With HSE06 ΔSCF on r2SCAN+rVV10 geometries, we obtain for a surface Al atom (bonded to 3 O, and to N of the adsorbate; 0.3 Å above the adsorbate-free surface's top heavy atom) beside intact adsorbed NH3 on clean α-Al2O3(0001) slab (at a coverage of 0.73/nm²) (remark: its calibration, in a metal, may not carry over) an Al 2p3/2 BE (vs. E_vac of the adsorbate-free surface, one-point calibration to experiment) of 78.36 eV.